Simulation summary

At the BLYP level, LaIrGa$_{3}$(100) (I4mm) (6.4 Å film) shows a vacuum work function of 3.29 eV.
At the r2SCAN level, a Mn substitutional on Al (next to 9 Al and 3 Mo) in MoAl$_{5}$ (C2/c) (1 in 30) shows an energy of substitution of -0.09 eV.
According to r2SCAN, the neutral H interstitial in Zr$_{2}$N (P$\bar{3}$m1) (27-atom cell) has a DOS within ~0.4 eV of E$_{F}$ of 0.662 states/eV per atom.
At the PBEsol level, Ga$_{2}$Al$_{2}$PSb$_{3}$ (Cm) shows an atomic volume of 26.8 Å3/atom.
At the WC level, a Ti substitutional on vanadium in CaV$_{2}$O$_{6}$ (C2/m) (1 in 6) (remark: doubtful: it includes the strain energy of another functional's geometry) shows an energy of substitution of 0.67 eV.
At the LDA level, Cu$_{4}$ZrS$_{4}$(001) (I$\bar{4}$2m) (21.4 Å film) shows a computed bandgap of 1.28 eV.
At the rVV10 level, a Lu substitutional on Sn in 1T-SnSe$_{2}$ (1 in 9) shows an energy of substitution of -2.58 eV.
At the PBEsol level, InMnGaF$_{6}$ (P312) shows an electron effective mass m* of 0.51 mₑ.
At the PBEsol level, MnV2B4 (Imm2) shows a net spin moment of 0.26 μB per atom.
According to r2SCAN, Te substituting for S in YTlSSe (P63mc) (1 in 8) has a cell length a of 4.109 angstrom, a unit-cell parameter c of 15.44 angstrom, an average of the 3 shortest interatomic distances from the doping site of 3.070 angstrom and a relative variation of the volume per atom of 2.009 %.
According to r2SCAN, the neutral Mo vacancy (next to 6 Mo and 2 V) in VMo$_{8}$ (I4/mmm) (27-atom cell, Mo-rich) has a ΔE$_{f}$ of 3.68 eV.
According to vdW-DF3-opt1, V$_{2}$MoAu(110) (P4/mmm) (6.6 Å film) (remark: doubtful: it includes the strain energy of another functional's geometry) has a surface energy per unit area of 2.30 J m⁻².
According to HSE06, a Bi substitutional on Si in Cu$_{2}$ZnSiSe$_{4}$ (Pmn2$_{1}$) (1 in 4) has a computed width of the largest electronic gap close to E$_{F}$ of 1.150 eV, a computed E$_{LUMO}$ − E$_{HOMO}$ of 0.369 eV, a total spin moment per cell of 1 μ_B and a largest on-site spin moment of 0.139 μ_B. As measured, undoped Cu2ZnSiSe4 (wurtz-stannite, Pmn21) has a band gap of 2.15 eV (indirect, E perpendicular to c, extrapolated to 0 K).
At the HSE06 level, BaIrAlO$_{6}$(11$\bar{2}$0) (P312) (7.6 Å film) shows a computed bandgap of 1.05 eV.
According to HSE06, the (110) surface of Sc5Ru4In (P4/mmm) (9.1 Å film) has a DOS within ~0.2 eV of E$_{F}$ of 0.487 states/eV per atom.
According to AM05, Bi substituting for Sn in Rb2Sn2O3 (R-3m) (12.5% Bi) (remark: doubtful: the moment doesn't fit the electron count, so bands are partly filled on this k-mesh) has a total spin moment per cell of 0.893 μ_B and a largest on-site spin moment of 0.358 μ_B.
According to r2SCAN, a neutral Zn antisite on the Au site (4-fold site) in La$_{2}$RhAu$_{3}$Zn$_{4}$ (P$\bar{4}$m2) (30-atom cell) has a mean outward NN displacement Δr around the defect of -0.055 angstrom and a largest host-atom relaxation distance of 0.249 angstrom.
At the PBEsol level, TiNbCAs (P63mc) shows a DOS within ~0.4 eV of E$_{F}$ of 0.323 states/eV per atom.
At the r2SCAN level, CrIr(11$\bar{2}$0) (P$\bar{6}$m2) (6.6 Å film) (remark: doubtful: the cells may be in different spin or electronic states, so their differences needn't come from the stated change) shows a vacuum work function of 4.65 eV.
At the r2SCAN level, HgBiAs(11$\bar{2}$0) (R3m) (10.0 Å film) shows a conduction band minimum below the vacuum level of 3.67 eV.
At the LDA level, Zr$_{4}$Ta$_{2}$Si$_{5}$ (C2/m) (remark: doubtful: it includes the strain energy of another functional's geometry) shows a formation energy of -0.40 eV/atom.
At the HISS level, α-Sn (Fd-3m) shows a DOS within ~0.4 eV of E$_{F}$ of 0.018 states/eV per atom.
According to PBEsol+SOC, UMn$_{4}$P$_{2}$(001) (P4$_{2}$/mnm) (5.4 Å film) (remark: doubtful) has a net spin moment of 0.69 μB per atom.
At the LDA level, MgZr$_{2}$Ir$_{3}$ (P4/mmm) (remark: doubtful: it includes the strain energy of another functional's geometry) shows a formation energy of -0.70 eV/atom.